Calculated properties

crystal, space group, case, theory, remark, result
Ni₃Pd₂PtCo₂, #25, shear strain of +4.5% between the [001] and [100] directions, PBEsol, -, density of states within about 0.2 eV of the Fermi level 1.433 states/eV per atom; spin polarisation near the Fermi level -73.63 %; largest spin moment on one atom 1.871 μB; energy relative to the unstrained cell 9.891 meV/atom; shear stress 5.750 GPa
AlGaNSb, #156, -, PBEsol, doubtful, density of states within about 0.2 eV of the Fermi level 0.280 states/eV per atom
AlIn₃N₂Sb₂, #25, -, PW91, -, density of states within about 0.2 eV of the Fermi level 0.345 states/eV per atom
W2Mo, Fmmm, -0.75% uniaxial strain along [010], SCAN, -, density of states within about 0.2 eV of the Fermi level 0.451 states/eV per atom; mean Fermi velocity 8.205 10⁵ m/s